Calculated properties

FeGe2Zr2 [C2/m, no. 12]; r2SCAN meta-GGA; ratio of the second-largest to the largest principal plasma energy: 0.97; solar absorptance of a flat surface: 48 %; luminous transmittance in daylight (10 nm film): 26 %; localized surface plasmon resonance quality factor −ε_1/ε_2 at 633 nm: 0.00; reflectance R at λ = 633 nm: 50 %; variation of reflectance R with polarisation at 633 nm: 4 points
Co4Mn3Si [R-3m, no. 166]; r2SCAN meta-GGA; volume per atom: 11.2 Å^3/atom
B2CeRu3 [P6/mmm, no. 191]; r2SCAN meta-GGA; bulk elastic modulus: 240 GPa
Se4SnZr [P-3m1, no. 164]; HSE06 hybrid DFT; computed band-gap energy: 0.98 eV